| compound | case | method | remark | theoretical intrinsic coercivity from the steepest slope of the polarization-reversal path, forward [MV/cm] | intrinsic coercive field from the maximum slope of the switching path, backward [MV/cm] |
|---|---|---|---|---|---|
| polar orthorhombic (Pca21) HfO2 | (011) film at -3% biaxial strain, uniform polarization reversal with the polar and spacer layers swapping roles | PBEsol | the same calculation in r2SCAN+rVV10 missed its lab check; real films switch at far lower fields | 16.6 | 16.6 |
| Pca2₁ Hf0.5Zr0.5O2 with 6.25% La on cation sites, compensated by vacancies on 1.56% of O sites | (001) epitaxial film, biaxial strain of -2%, alloy modelled by one Hf15Zr15La2O63 SQS, spatially uniform switching by oxygen transit through the metal planes, via Pbcm | r²SCAN | the same calculation in r2SCAN+rVV10 missed its lab check; real films switch at far lower fields | 17.6 | 16.3 |
| wurtzite Al0.67Sc0.33N with Ga on 16.7% of the cation sites | (0001) film at +3% biaxial strain, one quasi-random Al24Sc16Ga8N48 cell, uniform polarization reversal through the layered hexagonal structure | r2SCAN+rVV10 | this method missed its lab check; real films switch at far lower fields | 12.8 | 12.6 |
| wurtzite-type AlN with indium substituted on 50% of the cation sites | 0 GPa, one Al24In24N48 quasirandom supercell, spatially uniform +P to −P switching through P6_3/mmc | PBEsol | the same calculation in r2SCAN+rVV10 missed its lab check; real films switch at far lower fields | 31.9 | 32.0 |
| O-deficient orthorhombic Pca2_1 HfO2 with uncompensated vacancies on 1.56% of the O sites | (001) film at -2% biaxial strain, Hf32O63 cell, uniform polarization reversal with oxygen crossing the cation planes, through Pbcm | LDA | the same calculation in r2SCAN+rVV10 missed its lab check; real films switch at far lower fields | 22.4 | 22.5 |
| wurtzite-type Al0.67Sc0.33N with lanthanum substituted on 16.7% of the cation sites | (0001)-oriented film at +2% epitaxial strain, biaxial, one Al24Sc16La8N48 special quasirandom structure, uniform switching through the hexagonal layered (h-BN-type) phase | r2SCAN+rVV10 | this method missed its lab check; real films switch at far lower fields | 18.6 | 20.5 |
| Ce-doped polar orthorhombic ZrO2 (Pca2₁) with Ce on 6.25% of cation sites | (111)-oriented film at +3% epitaxial strain, biaxial, one Zr30Ce2O64 special quasirandom structure, uniform switching through the t-phase | r²SCAN | the same calculation in r2SCAN+rVV10 missed its lab check; probably an upper bound; the tetragonal structure is distorted; real films switch at far lower fields | 2.4 | 2.0 |
| polar orthorhombic (Pca21) HfO2 with Ca on 3.12% of the cation sites and compensating vacancies on 1.56% of the O sites | stress-free, one quasi-random Hf31CaO63 cell, uniform polarization reversal with the polar and spacer layers swapping roles | PBEsol | the same calculation in r2SCAN+rVV10 missed its lab check; another path to the same state is lower; real films switch at far lower fields | 17.4 | 15.4 |
| wurtzite-type ZnO with magnesium substituted on 50% of the cation sites | (0001)-oriented film at -2% epitaxial strain, biaxial, one Zn24Mg24O48 special quasirandom structure, uniform switching through the hexagonal layered (h-BN-type) phase | PBEsol | the same calculation in r2SCAN+rVV10 missed its lab check; real films switch at far lower fields | 31.2 | 31.3 |
| Ti-doped polar orthorhombic HfO2 (Pca2₁) with Ti on 12.5% of cation sites | stress-free cell, one SQS of composition Hf28Ti4O64, uniform +P to -P reversal, polar ↔ spacer layers | LDA | the same calculation in r2SCAN+rVV10 missed its lab check; real films switch at far lower fields | 14.9 | 14.5 |
| wurtzite-type GaN with lutetium substituted on 8.33% of the cation sites | 0 GPa, one Ga44Lu4N48 quasirandom supercell, spatially uniform +P to −P switching through P6_3/mmc | r²SCAN | the same calculation in r2SCAN+rVV10 missed its lab check; real films switch at far lower fields | 35.4 | 35.4 |
| polar orthorhombic (Pca21) ZrO2 | (001) film at +1% biaxial strain, uniform polarization reversal through the tetragonal structure | r2SCAN+rVV10 | this method missed its lab check; real films switch at far lower fields | 10.5 | 10.5 |